With DFT-LDA, we obtain for ordered Si$_{0.125}$Ge$_{0.875}$ (Pmm2, No. 25) (+1.5% shear strain between [100] and [010]) a frequency of the lowest Γ-point optical mode (negative values denote imaginary frequencies) of 76.96 cm^-1.
With DFT (PBEsol), we obtain for Pb$_{3}$Se$_{2}$Te (P$\bar{3}$m1, No. 164) (-0.75% biaxial strain in the (0001) plane) (remark: without LO-TO splitting) a maximum zone-center phonon frequency (no LO-TO splitting) of 144 cm^-1.